| crystal | symmetry | system | theory | remark | result |
|---|---|---|---|---|---|
| NaMnSi2O6 | C2/c | (001) surface, 10.4 Å film | HISS | - | calculated band gap 0.6 eV |
| γ-ZrH | P42/mmc | - | DFT-LDA | - | formation energy -0.6 eV/atom |
| SrAg4Ge2 | Cmmm | (100) surface plane, 4.4 Å thick layer | HISS | - | calculated band gap 0.0 eV |
| PdCu4 | C2/m | (010) surface, 5.5 Å film | hybrid DFT (HSE06) | doubtful: it includes the strain energy of another functional's geometry | surface energy 1.4 J/m2 |
| K2CaBr4 | C2/m | (100) surface plane, 18.3 Å thick layer | PET-OMat-S (machine-learned potential) | - | surface energy 0.1 J/m2 |
| Ba2PI | R-3m | (11-20) surface plane, 7.0 Å thick layer | DFT (r2SCAN) | - | electron affinity 1.9 eV |
| Mg2MnO3 | C2/m | - | r2SCAN+rVV10 | - | largest spin moment on one atom 4.355 μB |
| PtGaSi | P4/nmm | - | PET-OMat-S (machine-learned potential) | - | elastic constant C44 26.54 GPa; Poisson's ratio (Hill average) 0.431; longitudinal speed of sound in a polycrystal 3.677 km/s; transverse speed of sound in a polycrystal 1.281 km/s; elastic Debye temperature 167.8 K |